Compound  Symmetry  Case  Theory  Result  expt.
tetragonal ZrMn2Zn3  #123  -  DFT (PBEsol)  lattice parameter along the a axis 3.049 Å; cell parameter along the c axis 9.464 Å; calculated density 7.496 g/cc; mean nearest-neighbour distance 2.628 Å  -
Fr2HfH6  P-3m1  -  hybrid DFT (HSE06)  lattice parameter along the a axis 6.546 Å; cell parameter along the c axis 5.134 Å; calculated density 5.496 g/cc; mean nearest-neighbour distance 2.258 Å  -
cubic Ar  #229  at p = 2 GPa  HSE06+D3  lattice parameter along the a axis 3.971 Å; calculated density 2.119 g/cc; mean nearest-neighbour distance 3.439 Å; mean bond length between the Ar site and its 8 nearest neighbours 3.439 Å  Ar (solid, Fm-3m) at ambient pressure: density 1.77 g/cm³ (solid)
trigonal Mo3S3Se2Te  #156  -  rev-vdW-DF2  lattice parameter along the a axis 3.275 Å; cell parameter along the c axis 19.19 Å; calculated density 6.235 g/cc; mean nearest-neighbour distance 2.494 Å  -